Crystal	Space group	Case	Theory	Remark	Result
Cs2CoSeSF	P3m1	-	r2SCAN+rVV10	doubtful	direction-averaged hole mass m<sub>h</sub> (harmonic mean) 3.991 m₀
Sc<sub>2</sub>SbBi	#194	Cd on the Sc site (CdSc), 1 out of 16	HSE03	-	average DOS within approximately ±0.4 eV of the Fermi level 0.171 states/eV per atom
Ba<sub>2</sub>SrMnS<sub>6</sub>	#225	-	HSE	-	maximum spin magnetic moment on a single atom 3.051 μ_B
SrAgO<sub>2</sub>	#123	-	GGA-PBEsol	-	unit cell dimension a 4.167 angstrom; cell length c 3.342 angstrom